* MnHf(BO3)2 (R-3): r2SCAN+U shear modulus 70 GPa, Young's modulus 182 GPa
* SrSc2SiO6 (P-1): DFT (r2SCAN) volume 12.7 Å³/atom
* YCu3O6 (Ia-3): DFT (r2SCAN) volume 11.4 Å³/atom
* TlMg2OsO6 (R-3): hybrid DFT (HSE06) volume 11.4 Å³/atom
* KUVO6 (P21/c): r2SCAN+rVV10 magnetic moment 0.00 μB/atom
* K2PtO4 (I4/mmm): hybrid DFT (HSE06) calculated band gap 1.03 eV
* Mn3Pb (Cmcm), (130) surface: DFT (r2SCAN) work function 3.92 eV
* Y2BiSe (P63/mmc), compare: mixture: RPBE against the same mixture relaxed again energy in RPBE above the mixture of its competing phases 25 meV per atom
* BiGaO2(CO3) (Pbcm): r2SCAN+rVV10 magnetic moment 0.00 μB/atom
* Ti2VO6 (P42/mnm): r2SCAN+U magnetic moment 0.00 μB/atom
* Ag5SbPON (P1): r2SCAN+rVV10 volume 17.0 Å³/atom
* Ti4C3N (R-3m): r2SCAN+DMFT at 600 K with a fixed double counting magnetic ions' share of the states at the poorer edge of the gap by DMFT, taken as 0 if there is no gap or a wide band sets it 0.00 %
* Li2AgAsS4 (I-4): hybrid DFT (HSE06) calculated least direct gap 2.67 eV
* KCaFeRu3P4 (Pmm2): DFT (r2SCAN) formation energy -0.80 eV/atom
* LiMnMoO4F (Cc): DFT (r2SCAN) formation energy -2.35 eV/atom
* La2FeRhTe6 (P-3m1): r2SCAN+rVV10 calculated band gap 0.00 eV
* Fe2GeO5 (Pnnm): hybrid DFT (HSE06) calculated band gap 3.67 eV
* Mg8VO9 (P-31m): DFT (r2SCAN) shear modulus 131 GPa, Young's modulus 313 GPa
* Cu8Si (Fm-3m), compare: mixture: DFT (PBEsol) volume in PBEsol 11.51 Å³ per atom, formation energy in PBEsol -0.038 eV per atom
* BiAlO3 (P21): G₀W₀@r2SCAN (with r2SCAN's spin-orbit coupling added) calculated least direct gap by G0W0 with spin-orbit coupling 4.58 eV, calculated excess of the least direct gap over the band gap by G0W0 with spin-orbit coupling 0.00 eV
* LaVMn2 (Cmcm): DFT (r2SCAN) density 5.97 g/cm³, energy above competing phases 38 meV/atom, cohesive energy 3.85 eV/atom, states at Fermi level 0.69 per eV per atom
* Zn7Be5Si6O24 (P1): hybrid DFT (HSE06) formation energy -2.44 eV/atom
* VCr2Cu (P4mm): DFT (r2SCAN) (remark: the magnetic order is undecided) largest atomic moment 2.76 μB, magnetisation 0.00 T, size of the spin polarisation at Fermi level 0.00 %
* RbFe2S3 (Cmcm): r2SCAN+rVV10 formation energy -0.92 eV/atom
* NbV3Cr4Al4 (P-3m1), element: Al, hole: whole: r2SCAN, with a whole hole (remark: may be 1 to 2 eV off in a magnet with no gap) first inflection of the Al K edge with a whole hole 1559.0 eV, first peak of the Al K edge with a whole hole 1565.0 eV, tallest peak of the Al K edge with a whole hole 1565.0 eV
* Heusler Co2FeGa, (331) slab: DFT (r2SCAN) surface energy 2.45 J/m2
* Bi4Sn2Te9 (P-3m1), nonmagnetic calculation: r2SCAN+rVV10 volume 34.0 Å³/atom
* CsBiMn4Te3 (Amm2): hybrid DFT (HSE06) calculated band gap 2.00 eV
* Cs3BaSrAu4Bi (R3m), (10-17) slab: r2SCAN+rVV10 surface energy 0.46 J/m2
* Mn2SBr2 (I-4m2): r2SCAN+rVV10 density 3.80 g/cm³, cohesive energy 3.72 eV/atom
* ZnGa2SiS6 (P1): r2SCAN+rVV10 formation energy -0.83 eV/atom
* ZrNbN3 (R3c): DFT (r2SCAN) density 6.14 g/cm³, energy above competing phases 44 meV/atom, cohesive energy 6.67 eV/atom